Calculated properties

LiFe₃C (space group Pm3̄m, No. 221) by MS-PBEl -> V/N 10.7 Å^3/atom
Cr₃NiP₄ (space group Pm, No. 6) by PET-OMat-S (machine-learned potential) -> V/N 12.3 Å^3/atom